First-principles data

Calculations on CH3CHCH2 adsorbed on Ru(10-15) with detailed balance with unit sticking on optB88-vdW//rev-vdW-DF2 (remark: the same calculation in rev-vdW-DF2 missed its lab check on binding energies) yield a log10 of the desorption rate constant in s⁻¹ (200 °C) of -1.5, a log10 of the desorption rate constant in s⁻¹ (300 °C) of 1.7 and a log10 of the desorption rate constant in s⁻¹ (400 °C) of 3.9.

Calculations on CH₃I on Mo(321) with detailed balance with unit sticking on rev-vdW-DF2 (remark: this method missed its lab check on binding energies) yield a log10 of the desorption rate constant in s⁻¹ (200 °C) of 1.8, a log10 of the desorption rate constant in s⁻¹ (300 °C) of 4.0 and a log10 of the desorption rate constant in s⁻¹ (400 °C) of 5.6.